## cubic magnesium germanide
r2SCAN results
optical dielectric constant: 12.95
frequency of the lowest-lying optic mode at the zone centre: 222 1/cm
highest zone-centre vibrational frequency including the LO shift: 272 1/cm
maximum principal static relative permittivity: 19.39
lab value: electronic permittivity = 13.9

## GePtS (Pca2_1, #29)
r2SCAN results
optical dielectric constant: 15.80
lowest optical phonon frequency: 110 1/cm
highest zone-centre vibrational frequency including the LO shift: 364 1/cm
greatest of the three principal refractive indices: 4.01
average Born effective charge of Pt: -2.16 e

## CuGeInSe4 (I-4, #82)
r2SCAN results
optical dielectric constant: 8.48

## bismuth metasilicate (Cmc2_1, #36)
r2SCANh results
optical dielectric constant: 4.36
frequency of the lowest-lying optic mode at the zone centre: 55 1/cm
highest zone-centre vibrational frequency including the LO shift: 1090 1/cm

## CuInMg2Se4 (I-42m, #121)
r2SCANh results
optical dielectric constant: 5.75
frequency of the lowest-lying optic mode at the zone centre: 67 1/cm
highest zone-centre vibrational frequency including the LO shift: 334 1/cm

## Ba4Mo3O10 (I4/mmm, #139)
PBEsol+U, on the structure from r2SCAN+U results
optical dielectric constant: 6.76

## praseodymium zirconate pyrochlore
r2SCANh results
optical dielectric constant: 4.23
frequency of the lowest-lying optic mode at the zone centre: 48 1/cm
highest zone-centre vibrational frequency including the LO shift: 755 1/cm

## O5Sc2Ti (Cmc2_1, #36)
r2SCANh results
optical dielectric constant: 4.15
frequency of the lowest-lying optic mode at the zone centre: 116 1/cm
highest zone-centre vibrational frequency including the LO shift: 873 1/cm